Computed values

Li4GeS4 in Cmcm; rSCAN (remark: doubtful); harmonic average of the effective mass of holes over crystal directions: 1.136 m₀
Sr2HfTiO6 in I4/m; PBEsol (remark: doubtful); harmonic average of the effective mass of holes over crystal directions: 1.912 m₀
SnO2 in P6_3mc, #186, nanosheet, 1 layer; HSE06@PBE; conduction band minimum below the vacuum level: 5.24 eV; vs expt.: SnO2 (P42/mnm): electron affinity 4.8 eV
ordered Ta0.25Nb0.75Ru in Cmmm, #65, (010) slab, 18.0 Å film; PBE; average nearest-neighbor distance: 2.659 Å; film thickness (nucleus to nucleus): 17.15 Å; shortest interatomic distance: 2.580 Å
In2AlAs2Sb in Imm2, (100) surface, 4.4 Å film; PBE; valence band maximum below the vacuum level: 5.10 eV
Pt2InAs in Pmn2_1, #31, (100) slab, 3.7 Å film; PBE; WF: 4.30 eV
PtSTe in P3m1, (11-20) surface, 7.7 Å film; PBEsol; density of states within about 0.2 eV of the Fermi energy: 0.724 states/eV per atom
Ag4Br3Cl in P-43m; PET-MAD-S 1.6 (machine-learned potential); max. Γ phonon freq. (computed cell): 173.9 cm-1; ΔH_mix relative to AgBr (F-43m) and AgCl (F-43m): 0.815 meV per atom
Cd3Zn3S5Se in P3m1, #156; PBE+D3; theoretical largest gap near E_F: 1.482 eV; theoretical E_LUMO − E_HOMO: 1.482 eV
BiSb3SeTe5 in Cm, #8, neutral Sb_{Te} center (site 3 of 5), 30-atom cell, from the pure elements; r2SCAN+D3(BJ); energy of formation: 0.87 eV
beta-MoSi2 in P6_222, #180; r2SCAN; lattice parameter a: 4.586 Å; cell parameter along the c axis: 6.580 Å; vs expt.: a = 4.605, c = 6.56 Å (CrSi2 type, low-temperature phase)
CsTlAgTiF6 in F-43m, #216; LDA (remark: doubtful); density of states within about 0.4 eV of the Fermi energy: 0.467 states/eV per atom; spin polarisation in the vicinity of the Fermi level: 66.49 %
ordered Hf0.25Zr0.5Ti0.25N in P2/m, #10, W_{Zr} center (site 2 of 2), 1 in 8; r2SCAN; lattice parameter a: 5.444 Å; lattice parameter b: 3.167 Å; cell parameter along the c axis: 5.517 Å; mean dopant-site bond length (CN = 6): 2.264 Å; relative change in mean atomic volume: -1.227 %
CdHgZnTe3 in Imm2, (010) surface, 4.5 Å film; HSE06@PBE; theoretical band-gap energy: 2.30 eV
alpha-Pt2Si, (100) slab, 7.9 Å film; PBE (remark: doubtful); density of states within about 0.2 eV of the Fermi energy: 0.545 states/eV per atom
Cd2SnO4 in Fd-3m; r2SCAN; lattice parameter a: 9.222 Å; vs expt.: a = 9.206 Å (cubic spinel)